Simulation summary

compound & symmetry & system & functional & remark & result \\
\hline
hcp Fe & P63/mmc & +0.75% biaxial strain in the (10-10) plane & DFT (PBE) & doubtful & softest optical mode frequency at q = 0 (negative if unstable) 228.4 cm^-1 \\
cubic Ni$_3$Pd & Fm$\bar{3}$m & at 4 gigapascals & MEAM (force field) & - & softest optical mode frequency at q = 0 (negative if unstable) 224.1 cm^-1 \\
rhombohedral thallium bismuth sulfide (TlBiS$_2$) & R$\bar{3}$m & - & revPBE & - & softest optical mode frequency at q = 0 (negative if unstable) 35.50 cm^-1 \\
monoclinic SnGeSiO$_6$ & P2 & - & SevenNet-l3i5 (machine-learned potential) & - & softest optical mode frequency at q = 0 (negative if unstable) -96.94 cm^-1 \\
SiGe & Pmma & - & PET-OMAD-S (machine-learned potential) & - & softest optical mode frequency at q = 0 (negative if unstable) 92.84 cm^-1 \\
Ti2Ni2GaP & R3m & - & PET-OMat-S+D3(BJ) (machine-learned potential) & - & softest optical mode frequency at q = 0 (negative if unstable) 139.4 cm^-1 \\
tetragonal Ca$_2$ZrSnO$_6$ & P4/mmm & - & MACE-MPA-0 (machine-learned potential) & - & softest optical mode frequency at q = 0 (negative if unstable) -223.4 cm^-1 \\
trigonal Cu$_2$Al$_3$ & P$\bar{3}$m1 & - & DFT (r2SCAN) & - & softest optical mode frequency at q = 0 (negative if unstable) 129.9 cm^-1 \\
hexagonal Hf$_2$Zr$_3$Pb & P$\bar{6}$m2 & - & PET-OMat-S (machine-learned potential) & - & softest optical mode frequency at q = 0 (negative if unstable) 34.62 cm^-1 \\
Y2O3 & R-3c & - & DFT (PBEsol) & - & softest optical mode frequency at q = 0 (negative if unstable) 151.8 cm^-1 \\
sulvanite copper niobium selenide & - & - & PBE+D3(BJ)-ATM & - & softest optical mode frequency at q = 0 (negative if unstable) 72.00 cm^-1; ⟨ε$_∞$⟩ 7.968 \\
BaSrAl8 & Cmmm & +0.8% uniaxial strain along [100] & DFT (PBE) & - & softest optical mode frequency at q = 0 (negative if unstable) 58.99 cm^-1 \\
rhombohedral ordered Cd$_{0.5}$Zn$_{0.5}$Se & R3m & +1% biaxial strain parallel to (0001) & Stillinger-Weber (force field) & - & softest optical mode frequency at q = 0 (negative if unstable) 72.72 cm^-1 \\
orthorhombic Pb$_3$CdSeTe$_3$ & Pmmm & - & DFT (PBEsol) & - & softest optical mode frequency at q = 0 (negative if unstable) -33.44 cm^-1 \\
rhombohedral Li$_3$AuO$_2$ & R$\bar{3}$c & - & MACE-MPA-0+D3(BJ) (machine-learned potential) & - & softest optical mode frequency at q = 0 (negative if unstable) -133.2 cm^-1 \\
tetragonal ordered PdGe$_{0.5}$Si$_{0.5}$ & P4/mmm & - & PET-OMat-S (machine-learned potential) & - & softest optical mode frequency at q = 0 (negative if unstable) 54.66 cm^-1 \\
tetragonal B$_2$PN & P$\bar{4}$m2 & - & DFT (PBE) & - & softest optical mode frequency at q = 0 (negative if unstable) 410.8 cm^-1 \\
zinc chloride (ZnCl$_2$) & - & sheet, under an in-plane biaxial strain of +1% & PET-MAD-S 1.6 (machine-learned potential) & - & softest optical mode frequency at q = 0 (negative if unstable) 120.7 cm^-1 \\
trigonal ordered GaTe$_{0.25}$Se$_{0.75}$ & P3m1 & - & rVV10 & - & softest optical mode frequency at q = 0 (negative if unstable) 17.30 cm^-1 \\
PtSi & P4/nmm & - & DFT (PBE) & - & softest optical mode frequency at q = 0 (negative if unstable) 92.22 cm^-1 \\
tungsten disulfide (WS$_2$) & - & sheet & PET-MAD-S 1.6 (machine-learned potential) & - & softest optical mode frequency at q = 0 (negative if unstable) 260.5 cm^-1 \\
rhombohedral ordered In$_{0.5}$Ga$_{0.25}$Al$_{0.25}$Sb & R3m & - & PET-OMat-S (machine-learned potential) & - & softest optical mode frequency at q = 0 (negative if unstable) 28.00 cm^-1 \\
tetragonal ordered Sr$_{0.5}$Ca$_{0.5}$ZrO$_3$ & P4/mmm & - & SevenNet-l3i5 (machine-learned potential) & - & softest optical mode frequency at q = 0 (negative if unstable) -152.6 cm^-1 \\
tetragonal CdSnO$_2$ & P4mm & - & CHGNet 0.3.0+D3(BJ) (machine-learned potential) & - & softest optical mode frequency at q = 0 (negative if unstable) 85.83 cm^-1 \\